r2SCAN + T-matrix and Boltzmann transport gives Mg on Ga's site in ZnInGaO4 (R3m) (ordered model, charge -1, no free-carrier scattering, 1e20 defects/cm³) (remark: this method missed its lab check on dopants that give free carriers; the defect's scattering is probably a little low; the real, disordered material conducts heat much less well) a phonon thermal conductivity parallel to the c-axis at T = 300 K of 16.8 W/(m·K). r2SCAN + T-matrix and Boltzmann transport gives Zr on In's site in wurtzite InN (P63mc) (charge +1, no free-carrier scattering, averaged over directions) (remark: this method missed its lab check on dopants that give free carriers; the defect's scattering is probably a little low) a lattice thermal conductivity at 300 K for a defect concentration of 1 × 10¹⁷ cm⁻³ of 118 W/(m·K), a lattice thermal conductivity at 300 K for a defect concentration of 1 × 10¹⁸ cm⁻³ of 117 W/(m·K), a κ_ph (T = 300 K, n_def = 1 × 10¹⁹ cm⁻³) of 110 W/(m·K), a lattice thermal conductivity (LTC) with 1 × 10^20 defects/cm^3 at T = 300 K of 83.2 W/(m·K) and a phonon thermal conductivity at 300 K and a defect density of 1 × 10²¹ cm⁻³ of 41.9 W/(m·K). HSE06 (partly with r2SCAN force constants) + T-matrix and Boltzmann transport gives a vanadium substitutional on silicon in β-silicon nitride (P6_3/m, no. 176) (charge +1, no free-carrier scattering, 1e20 defects/cm³) (remark: the same calculation in r2SCAN missed its lab check on dopants that give free carriers; the defect's scattering is probably a little low; this method makes the pure crystal's conductivity far too high) a phonon thermal conductivity normal to the c-axis at 300 K of 94.0 W/(m·K) and a phonon thermal conductivity parallel to the c-axis at T = 300 K of 186 W/(m·K). r2SCAN + T-matrix and Boltzmann transport predicts that a lanthanum substitutional on aluminum in zinc blende aluminum antimonide (neutral, La relaxed off the site, like an interstitial beside a vacancy) (remark: this method missed its lab check; rough, as an atom is too loosely held to be harmonic) has a lattice thermal conductivity at 300 K for a defect concentration of 1 × 10¹⁷ cm⁻³ of 62.1 W/(m·K), a lattice thermal conductivity at 300 K for a defect concentration of 1 × 10¹⁸ cm⁻³ of 57.3 W/(m·K), a κ_ph (T = 300 K, n_def = 1 × 10¹⁹ cm⁻³) of 37.9 W/(m·K), a lattice thermal conductivity (LTC) with 1 × 10^20 defects/cm^3 at T = 300 K of 13.5 W/(m·K) and a phonon thermal conductivity at 300 K and a defect density of 1 × 10²¹ cm⁻³ of 4.46 W/(m·K). HSE06 (partly with r2SCAN force constants) + T-matrix and Boltzmann transport gives the iron interstitial in monoclinic zirconium dioxide (P2_1/c, no. 14) (charge +3, 3 unpaired electrons, no free-carrier scattering, 1e20 defects/cm³, axes a < b < c) (remark: the same calculation in r2SCAN missed its lab check on dopants that give free carriers; the defect's scattering is probably a little low; leaves out scattering by the defect's spin or reorientation; the host's anharmonic force constants fit less well than usual) a κ_L along a at 300 K of 8.91 W/(m·K), a phonon thermal conductivity in the b direction at 300 K of 9.49 W/(m·K) and a lattice thermal conductivity perpendicular to the ab plane at 300 K of 7.82 W/(m·K). PBEsol (partly with r2SCAN force constants) + T-matrix and Boltzmann transport predicts that Nb on Ga's site in β-Ga2O3 (C2/m) (octahedral Ga site, charge +1, 1 unpaired electron, no free-carrier scattering, 1e20 defects/cm³, averaged over directions) (remark: the same calculation in r2SCAN missed its lab check on dopants that give free carriers; leaves out scattering by the defect's spin or reorientation) has a phonon thermal conductivity at 300 K with the defect's mass mismatch but unchanged force constants of 16.8 W/(m·K). PBEsol (partly with r2SCAN force constants) + T-matrix and Boltzmann transport predicts that interstitial C in zinc-blende GeSi (F-43m) (ordered model, charge +1, 1 unpaired electron, no free-carrier scattering, 1e20 defects/cm³) (remark: the same calculation in r2SCAN missed its lab check on dopants that give free carriers; leaves out scattering by the defect's spin or reorientation; from a small supercell, whose images affect the defect strongly; the real, disordered material conducts heat much less well) has a lattice thermal conductivity κ_L at 300 K for a boundary mean free path of 20 nm of 7.04 W/(m·K), a lattice thermal conductivity κ_L at 300 K for a boundary mean free path of 100 nm of 13.3 W/(m·K) and a lattice thermal conductivity κ_L at 300 K for a boundary mean free path of 1000 nm of 21.3 W/(m·K). PBEsol (partly with r2SCAN force constants) + T-matrix and Boltzmann transport gives Zn on C's site in C (Fd-3m) (neutral, 2 unpaired electrons, 1e20 defects/cm³) (remark: the same calculation in r2SCAN missed its lab check; leaves out scattering by the defect's spin or reorientation; rough, as its spin state depends on the k-points) a phonon thermal conductivity at 300 K with the defect's mass mismatch but unchanged force constants of 636 W/(m·K) and a lattice thermal conductivity at 300 K with defect scattering from force-constant changes only of 311 W/(m·K). PBEsol (partly with r2SCAN force constants) + T-matrix and Boltzmann transport gives a rhenium substitutional on magnesium in rock salt magnesium oxide (charge +2, 3 unpaired electrons, no free-carrier scattering, 1e20 defects/cm³) (remark: the same calculation in r2SCAN missed its lab check on dopants that give free carriers; leaves out scattering by the defect's spin or reorientation) a phonon thermal conductivity at 300 K with the defect's mass mismatch but unchanged force constants of 42.1 W/(m·K). HSE06 (partly with r2SCAN force constants) + T-matrix and Boltzmann transport predicts that a nickel substitutional on silicon in 4H-silicon carbide (4H polytype, hexagonal (h) Si site, charge -2, 2 unpaired electrons, no free-carrier scattering, averaged over directions) (remark: the same calculation in r2SCAN missed its lab check on dopants that give free carriers; the defect's scattering is probably a little low; leaves out scattering by the defect's spin or reorientation; from a small supercell, whose images affect the defect strongly) has a lattice thermal conductivity at 300 K for a defect concentration of 1 × 10¹⁷ cm⁻³ of 468 W/(m·K), a lattice thermal conductivity at 300 K for a defect concentration of 1 × 10¹⁸ cm⁻³ of 440 W/(m·K), a κ_ph (T = 300 K, n_def = 1 × 10¹⁹ cm⁻³) of 339 W/(m·K) and a lattice thermal conductivity (LTC) with 1 × 10^20 defects/cm^3 at T = 300 K of 180 W/(m·K). HSE06 (partly with r2SCAN force constants) + T-matrix and Boltzmann transport gives a carbon substitutional on beryllium in bromellite (beryllium oxide) (charge -2, C relaxed off the site, like an interstitial beside a vacancy, no free-carrier scattering, 1e20 defects/cm³, averaged over directions) (remark: the same calculation in r2SCAN missed its lab check on dopants that give free carriers) a phonon thermal conductivity at 300 K with the defect's mass mismatch but unchanged force constants of 371 W/(m·K). r2SCAN + T-matrix and Boltzmann transport gives the magnesium interstitial in zinc blende aluminum phosphide (F-43m, no. 216) (charge +2, no free-carrier scattering) (remark: this method missed its lab check on dopants that give free carriers; the defect's scattering is probably a little low) a lattice thermal conductivity at 300 K for a defect concentration of 1 × 10¹⁷ cm⁻³ of 106 W/(m·K), a lattice thermal conductivity at 300 K for a defect concentration of 1 × 10¹⁸ cm⁻³ of 105 W/(m·K), a κ_ph (T = 300 K, n_def = 1 × 10¹⁹ cm⁻³) of 95.7 W/(m·K), a lattice thermal conductivity (LTC) with 1 × 10^20 defects/cm^3 at T = 300 K of 63.0 W/(m·K) and a phonon thermal conductivity at 300 K and a defect density of 1 × 10²¹ cm⁻³ of 28.4 W/(m·K).